BaAuZn2Si [I4mm], In substituting for Zn, 1 in 10
functional: HSE
energy of substitution: -0.1 eV